We ran r²SCAN+rVV10 with HSE06 band edges on Pnnm RuAs₂(010) on top of R3c LiTaO₃(112̄0) and found that its valence offset (film less substrate) is 3.21 eV and its conduction offset (film less substrate) is -1.04 eV.

When a Dy contact on InAlP₂(001) is calculated with r²SCAN with HSE06 band edges (remark: this method failed a lab check: a barrier's change between two contacts on one III–V crystal; this method failed a lab check: a barrier's change between two nitrides or other such compounds on Si or Ge; 4f levels left out), the electron barrier is 0.561 eV and the hole barrier is 1.67 eV.